Simulation summary

| compound | symmetry | functional | electronic DOS in a window of about ±0.4 eV centered on the Fermi energy [states/eV per atom] | electron spin polarization in an energy window around EF [%] | largest single-site spin moment (m_max) [μB] |
|---|---|---|---|---|---|
| Mn16Al15As | Fm-3m | PBEsol | 0.969 | -76.46 | 1.706 |